Simulation summary

Compound	Method	Remark	Result
Si0.6Zn0.4O1.6/4H-SiC interface	r²SCAN with hybrid band edges	a learned potential made the glass; this method failed a lab check: barrier for electrons	CBO (barrier for electrons) 1.007 eV
gold(111) deposited on carbon(001) (diamond structure)	r²SCAN+rVV10 with HSE06 band edges	-	Φ_Bn 4.20 eV
CuGa2 on AlP(001)	r²SCAN with HSE06 band edges	this method failed its lab check	Φ_Bn 0.87 eV; Φ_Bp 1.39 eV
scandium monosilicide contact on gallium arsenide (110)	r²SCAN with HSE06 band edges	this method failed a lab check: a barrier's change between two contacts on one III–V crystal; this method failed a lab check: a barrier's change between two nitrides or other such compounds on Si or Ge	Φ_Bn 0.48 eV; Φ_Bp 0.74 eV
zirconium tritelluride contact on silicon(110)	r²SCAN with HSE06 band edges	this method failed its lab check	Φ_Bn 0.32 eV; Φ_Bp 0.79 eV
aluminum(110) [Fm-3m] on gadolinium oxide (110) [Ia-3]	r²SCAN+rVV10 with HSE06 band edges	this method failed a lab check: a barrier's change between two metals on one substrate; 4f levels left out	Φ_Bn 0.69 eV; Φ_Bp 4.70 eV
vanadium phosphide (10-10) [P63/mmc] on AgYTe2(001) [P-421m]	r²SCAN+rVV10 with HSE06 band edges	this method failed a lab check: a barrier's change between two metals on one substrate	Φ_Bn 0.83 eV; Φ_Bp 0.61 eV
Hf2Cu contact on indium phosphide (001)	r²SCAN with HSE06 band edges	this method failed its lab check	Φ_Bn 0.42 eV; Φ_Bp 0.91 eV
indium(101) deposited on Mg-terminated potassium magnesium fluoride (001) (cubic perovskite structure)	r²SCAN+rVV10 with HSE06 band edges	-	Φ_Bn 4.26 eV
dicalcium nitride contact on gallium nitride (000-1)	r²SCAN with HSE06 band edges	this method failed its lab check	Φ_Bn 3.04 eV; Φ_Bp 0.11 eV
Ti2Cu3 contact on beryllium telluride (001)	r²SCAN with HSE06 band edges	this method failed its lab check	Φ_Bn 1.39 eV; Φ_Bp 1.02 eV
Ir2Si contact on 3C-SiC(001)	r²SCAN with HSE06 band edges	this method failed its lab check	Φ_Bn 0.70 eV; Φ_Bp 1.52 eV
nickel(111) contact to 1L-h-BN	r²SCAN+rVV10 with HSE06 band edges	-	Φ_Bn 1.863 eV; Φ_Bp 3.757 eV
bismuth(01-12) [R-3m] on aluminum nitride (10-10) [P63mc]	r²SCAN+rVV10 with HSE06 band edges	this method failed a lab check: a barrier's change between two metals on one substrate	Φ_Bn 3.10 eV; Φ_Bp 2.55 eV
P4/nmm HfSiS(001) on Ia-3 Sc2O3(100)	r²SCAN+rVV10 with HSE06 band edges	this method failed a lab check: a barrier's change between two metals on one substrate	Φ_Bn 2.02 eV; Φ_Bp 3.66 eV
AuGa on 4H-SiC(0001)	r²SCAN with HSE06 band edges	this method failed its lab check	Φ_Bn 1.41 eV; Φ_Bp 1.72 eV
Ti2AlC(0001) [P63/mmc] on SrCu2O2(100) [I41/amd]	r²SCAN+rVV10 with HSE06 band edges	this method failed a lab check: a barrier's change between two metals on one substrate	Φ_Bn 1.01 eV; Φ_Bp 2.09 eV
tantalum(110) deposited on zirconia(101) (tetragonal zirconia structure)	r²SCAN+rVV10 with HSE06 band edges	-	Φ_Bn 1.43 eV
gold(100) [Fm-3m] on calcium hydride iodide (001) [P4/nmm]	r²SCAN+rVV10 with HSE06 band edges	this method failed a lab check: a barrier's change between two metals on one substrate	Φ_Bn 1.53 eV; Φ_Bp 2.39 eV
Ga0.5Si0.5O1.07N0.46/indium antimonide interface	r²SCAN with hybrid band edges	a learned potential made the glass; this method failed its lab check	CBO (barrier for electrons) 2.907 eV; VBO (barrier for holes) 2.369 eV
ruthenium(0001) [P63/mmc] on CaIn2P2(0001) [P63/mmc]	r²SCAN+rVV10 with HSE06 band edges	this method failed a lab check: a barrier's change between two metals on one substrate	Φ_Bn 1.28 eV; Φ_Bp -0.13 eV
NbSn2 contact on AlGaN2(0001)	r²SCAN with HSE06 band edges	this method failed its lab check	Φ_Bn 0.47 eV; Φ_Bp 3.71 eV
antimony(0001) deposited on titanium dioxide (101) (anatase structure)	r²SCAN+rVV10 with HSE06 band edges	-	Φ_Bn 0.38 eV
Sc3CoC4 contact on gallium arsenide (001)	r²SCAN with HSE06 band edges	this method failed its lab check	Φ_Bn 0.56 eV; Φ_Bp 0.66 eV